Computed values

monoclinic Al1 Ga1 Sb2 [Cm] by PBEsol => density of states within about 0.2 eV of the Fermi level 0.390 states/eV per atom
monoclinic Ga1 Lu1 O3 [C2/m] by MACE-MPA-0 (machine-learned potential) => lowest optical phonon at the zone centre (negative if imaginary) 49.29 cm⁻¹
hexagonal C2 Nb1 Si1(11-20) [P63mc], 8.0 Å thick by LDA => density of states within about 0.2 eV of the Fermi level 0.434 states/eV per atom
tetragonal tungsten digermanide (WGe2) [I4/mmm], (001) surface, 12.3 Å thick by PBE => density of states within about 0.2 eV of the Fermi level 0.703 states/eV per atom
monoclinic O12 P2 Sb1 Sr5 [P2/m] by PBE => mean distance from Sb to its 6 nearest neighbours 2.162 Å, mean distance from P to its 6 nearest neighbours 1.778 Å
MgAu2PbSn2 [R3m], (11-20) surface, 6.9 Å film by PBEsol => mean distance to the nearest neighbour 2.761 Å, distance between the film's outermost nuclei 5.167 Å, shortest distance between two atoms 2.673 Å
rhombohedral As5 Ga1 In4 [R3m], neutral point defect V_In (site 2 of 4), 30-site supercell, all Δμ = 0 relative to the elemental phases by PBEsol (remark: doubtful) => formation energy 3.0 eV
monoclinic Al2 As4 Ga1 P2 Sb3 [Cm] by PBE => energy of mixing from Sb3Ga3P2As4 and Sb3Al3P2As4 in the Cm structure 2.471 meV/atom
tetragonal La1 Pb3 [P4/mmm], ε_biaxial = +1%, strain plane (001) by r²SCAN => density of states within about 0.4 eV of the Fermi level 0.569 states/eV per atom
monoclinic Cd1 Hg2 Te5 Zn2 [Cm], neutral point defect V_Te (next to 2 Hg and 2 Zn), 30-site supercell by LDA => mean outward shift of the defect site's first shell of neighbours -0.186 Å, largest shift of a host atom 0.895 Å
rhombohedral Co2 Ni1 Ta1 [R-3m] by PBEsol => formation energy -0.3 eV per atom
MgZn3O4 [Pm-3m] by PW91 => volume 10 Å³ per atom
hexagonal As1 Ca1 Hg1 [P-62m] by PET-OMAD-S (machine-learned potential) => volume 23 Å³ per atom
rhombohedral Cu4 Na1 Sb2(11-20) [R-3m], 10.7 Å thick by PBE => computed band gap 0.0 eV
rhombohedral gallium(II) sulfide (GaS) [R-3m], nanosheet, 1L by HSE06@PBE => electron affinity 3.2 eV
GeSc2Te4 [I-4m2], (100) surface, 5.9 Å film by LDA => surface energy 0.3 J/m²
hexagonal Cu3 Sn1(10-10) [P63/mmc], 9.7 Å thick by PBE => density of states within about 0.2 eV of the Fermi level 0.385 states/eV per atom
HfRuB [P-62m] by LDA (remark: doubtful: the average over energy may be far from the value at the Fermi level itself, and can even change the other way) => density of states within about 0.4 eV of the Fermi level 0.244 states/eV per atom
rock-salt KCl [Fm-3m], (001) surface, 12.5 Å film by PBE+D3 => ionization energy 6.3 eV; vs measured: KCl (Fm-3m): ionisation energy 8.72 eV (photoelectric threshold)
tetragonal Ge1 Ni1 Pd1(100) [P4/nmm], 3.6 Å thick by RPBE => computed band gap 0.0 eV
WMoGeSi3 [Amm2], (010) surface, 4.6 Å film by r²SCAN => work function 4.4 eV
monoclinic Cu3 Pt1(100) [P2/m], 8.4 Å thick by LDA => computed band gap 0.0 eV; vs measured: bulk Cu3 Pt1 (disordered fcc (A1), Fm-3m): band gap 0 eV (metallic, no gap)
TaMoGe2Si2, (100) film, about 8 Å thick (on the ordered crystal's own axes), with Ti for the outermost Ge by SCAN => work function 3.4 eV
rhombohedral Br1 Cl1 Tl2(11-20) [R-3m], 9.1 Å thick by PBEsol => computed smallest direct gap 2.826 eV
hexagonal titanium monosulfide (TiS) [P-6m2], (11-20) surface, 6.5 Å thick by r2SCAN+rVV10 => electron affinity 3.8 eV
tetragonal Mo1 O8 Pb2 W1 [I-4] by r²SCAN (remark: doubtful: it includes the strain energy of another functional's geometry) => formation energy -2.1 eV per atom
monoclinic In1 N5 Sc4(100) [C2/m], 4.6 Å thick by PET-MAD-S 1.6+D3(BJ) (machine-learned potential) => surface energy 3.9 J/m²
willemite-II silicon nitride [I-43d], point defect Ge_Si, 1 in every 12 substituted by SevenNet-0+D3(BJ) (machine-learned potential) => substitution energy 2.4 eV
orthorhombic Al1 La1 Ni1 Sb1 [Pmn21] by SevenNet-l3i5 (machine-learned potential) => lowest optical phonon at the zone centre (negative if imaginary) 42.18 cm⁻¹
hexagonal Al5 Mo1(10-10) [P6322], 4.3 Å thick by PBE => work function 4.4 eV
tetragonal N4 Na2 P1 Sb1 [I-4] by PBEsol (remark: doubtful) => mean distance from Sb to its 4 nearest neighbours 1.996 Å
W6C5 [C2/m], (110) surface, 8.7 Å film by PBEsol => surface energy 2.4 J/m²